Simulation summary

Crystal  Case  Theory  Remark  A_iso(¹³C) [MHz]  Anisotropic ¹³C HFC A_aniso (A∥ = A_iso + 2A_aniso) [MHz]  Atomic spin population (Voronoi partitioning) [electrons]
4H-silicon carbide  Ga_Si–F_C center, 4H polytype, charge +1, spin 1/2, on the hexagonal site of Si and the quasi-cubic site of C, about C1 symmetry, nucleus: C with 4 Si at 1.88 to 1.89 Å, 4.59 Å from the atom with the most spin  PBEsol on HSE06 geometries  this charge is never the stable one  15.8  1.33  0.015